Simulation summary

- Rh3As2 (P-4m2): DFT-PBEsol density of states within about 0.4 eV of the Fermi level 0.579 states/eV per atom, highest zone-centre vibration of the computed cell 287.2 cm⁻¹
- BiInS₃ (P2₁/m, No. 11), -1.6% biaxial strain in the (010) plane: DFT-r2SCAN volume 25 Å³ per atom
- CsNaSn₂Sb₂ (P3̄m1, No. 164): SevenNet-l3i5 (machine-learned potential) volume 37 Å³ per atom
- ScIn2AlN4 (Cmmm): DFT (LDA) (remark: doubtful) hole mass (harmonic mean over directions) 0.583 m_e